Simulation summary

## amorphous InGaZnO4, O atom (bonded to 1 Ga and 3 Zn at 1.84 to 2.27 Å), defect-free, quenched sample 7
HSE06 on r2SCAN geometries results
remark: such values missed their lab check; a learned potential made the glass
quadrupole coupling C_Q of ¹⁷O: 2.28 MHz

## amorphous In-Ga-O with In:Ga = 3:1, O atom (bonded to 3 In and 1 Ga; to 2 In and 1 Ga without the defect; 3.52 Å from the defect) at interstitial H (charge -1; as a hydroxyl; nearest metals In at 2.7 Å, In at 2.7 Å, In at 2.7 Å, Ga at 2.8 Å and In at 3.2 Å)
DFT (r2SCAN) results
remark: such values missed their lab check; a learned potential made the glass; metals trap two of the electrons, and in HSE06 such forms are almost never as stable as charge +1; includes a lasting rearrangement of the glass
quadrupole coupling C_Q of ¹⁷O: -4.09 MHz
field-gradient asymmetry η: 0.33

## amorphous In-Zn-O with In:Zn = 1:1, O atom (bonded to 2 In and 1 Zn; 1.47 Å from the defect) at interstitial H (charge +1; as a hydroxyl; nearest metals Zn at 2.2 Å, Zn at 2.3 Å, In at 2.4 Å, Zn at 2.8 Å and In at 2.9 Å)
LAK on r2SCAN geometries results
remark: such values missed their lab check; a learned potential made the glass
quadrupole coupling C_Q of ¹⁷O: 2.91 MHz

## amorphous phase of In-Ga-Zn-O with 1:3:2 cation stoichiometry, O atom (bonded to 1 In and 2 Zn; 1.62 Å from the defect) at interstitial H (charge +1; as a hydroxyl; nearest metals Zn at 2.4 Å, Ga at 2.4 Å, In at 2.7 Å, Zn at 3.1 Å and In at 3.1 Å)
HSE06 on r2SCAN geometries results
remark: such values missed their lab check; a learned potential made the glass
quadrupole coupling C_Q of ¹⁷O: 4.03 MHz

## amorphous phase of In-Ga-Zn-O with 1:2:1 cation stoichiometry, O atom (bonded to 1 In, 1 Ga and 1 Zn; 3.19 Å from the defect) at an O vacancy holding one H (charge -1; as H on metal; the missing O was bonded to 2 In and 1 Ga; nearest metals Ga at 1.6 Å, In at 1.9 Å, In at 2.3 Å, In at 3.2 Å and Zn at 3.3 Å)
LAK on r2SCAN geometries results
remark: such values missed their lab check; a learned potential made the glass; metals trap two of the electrons, and in HSE06 such forms are almost never as stable as charge +1; the sign means little, as η is near 1
quadrupole coupling C_Q of ¹⁷O: -4.50 MHz

## amorphous In-Zn-O with In:Zn = 1:3, O atom (neighbours Zn at 1.94 Å (which has 4 O), Zn at 2.05 Å (5 O), In at 2.09 Å (5 O), In at 2.24 Å (5 O); 2.53 Å from the defect) at interstitial H (charge -1; as H on metal; nearest metals Zn at 1.6 Å, Zn at 1.8 Å, In at 2.2 Å, Zn at 2.6 Å and Zn at 3.4 Å)
DFT (r2SCAN) results
remark: such values missed their lab check; a learned potential made the glass; usually not the lowest form at this charge; includes a lasting rearrangement of the glass
quadrupole coupling C_Q of ¹⁷O: -2.32 MHz
field-gradient asymmetry η: 0.33

## amorphous phase of In-Ga-Zn-O with 10:1:1 cation stoichiometry, O atom (bonded to 3 In; 3.66 Å from the defect) at an O vacancy (charge 0; the missing O was bonded to 3 In; nearest metals In at 1.3 Å, In at 1.9 Å, In at 2.5 Å, In at 3.6 Å and In at 3.6 Å)
DFT (r2SCAN) results
remark: such values missed their lab check; a learned potential made the glass; includes a lasting rearrangement of the glass
quadrupole coupling C_Q of ¹⁷O: 4.26 MHz
field-gradient asymmetry η: 0.54

## amorphous phase of In-Ga-Zn-O with 3:1:1 cation stoichiometry, O atom (bonded to 3 In and 1 Zn; 3.68 Å from the defect) at an O vacancy (charge +2; the missing O was bonded to 2 In and 2 Zn; nearest metals Zn at 2.2 Å, In at 2.4 Å, In at 2.5 Å, Zn at 2.7 Å and Ga at 3.4 Å)
LAK on r2SCAN geometries results
remark: such values missed their lab check; a learned potential made the glass
quadrupole coupling C_Q of ¹⁷O: -2.94 MHz